Calculated properties

crystal; space group; method; result; experimental value
Li3LuAt6; #12; r2SCAN+rVV10; computed minimum direct energy gap 3.26 eV; -
Y2W3O12 (yttrium tungstate); #15; r2SCAN0; "computed minimum direct energy gap 7.18 eV; ρ_calc 5.18 g/cm^3; energy relative to the most stable decomposition products 35 meV/atom"; Y2W3O12 (Pbcn): density = 4.4 g/cm³
Tl2TeCl6; #225; hybrid DFT (HSE06); computed minimum direct energy gap 3.36 eV; -
AgZn2GaO4 (silver zinc gallium oxide); #121; hybrid DFT (HSE06); computed minimum direct energy gap 1.91 eV; -